{"formula": "KInAs", "sg": "C2/m", "case": "on the lattice of RbInAs", "xc": "TM", "electron effective mass [m_e]": 0.17}
{"formula": "1T-HfS2", "sg": "P-3m1", "case": "-1% uniaxial strain along [0001]", "xc": "HSE06+D3", "electron effective mass [m_e]": 0.59}
{"formula": "BiO6SbSr2", "sg": "R-3", "case": "fixed Ca2BiSbO6 cell", "xc": "DFT (PBEsol)", "electron effective mass [m_e]": 0.48}
{"formula": "CuLu3O6", "sg": "P-1", "case": "uniaxial ε_[010] = +3%, ε⊥ = 0", "xc": "DFT (r2SCAN)", "electron effective mass [m_e]": 1.69}
{"formula": "C18H16N4O2", "sg": "P-1", "case": "pressurized to 6 GPa", "xc": "optB86b-vdW", "electron effective mass [m_e]": 3.90}
{"formula": "CoPTe", "sg": "P213", "xc": "DFT (PBEsol)", "electron effective mass [m_e]": 1.63}
{"formula": "C4H12Ge", "sg": "Pnma", "case": "fixed C4H12Si cell", "xc": "r2SCAN+D3(BJ)", "electron effective mass [m_e]": 0.54}
{"formula": "RbKC2O2", "sg": "Cmcm", "case": "+3% uniaxial strain along [010]", "xc": "DFT (PBEsol)", "electron effective mass [m_e]": 0.65}
{"formula": "silicon chloride trifluoride (SiClF3)", "sg": "Cmc21", "case": "pressurized to 3 GPa", "xc": "rVV10", "electron effective mass [m_e]": 0.53}
{"formula": "CFN2Sc", "sg": "Cmcm", "xc": "r2SCAN+SOC", "electron effective mass [m_e]": 0.56}
{"formula": "CuF6Rb", "sg": "R-3", "xc": "MN15-L", "remark": "doubtful", "electron effective mass [m_e]": 4.17}
{"formula": "Pb2S4SnZn", "sg": "Pm", "case": "pressurized to 2 GPa", "xc": "DFT (LDA)", "electron effective mass [m_e]": 0.45}
{"formula": "C6H6TlIO2", "sg": "P-1", "case": "on the lattice of C6H6AlIO2", "xc": "HSE06+D3", "electron effective mass [m_e]": 0.92}
{"formula": "ordered Sr0.5Ca0.5PdO3", "sg": "Amm2", "case": "ε_[010] = -0.8%, uniaxial", "xc": "DFT (PBEsol)", "electron effective mass [m_e]": 1.10}
{"formula": "O6Pb2SnTi", "sg": "R3m", "xc": "DFT (r2SCAN)", "electron effective mass [m_e]": 1.01}
{"formula": "O6Si2SrZn", "sg": "R-3", "xc": "DFT (PBEsol)", "electron effective mass [m_e]": 0.49}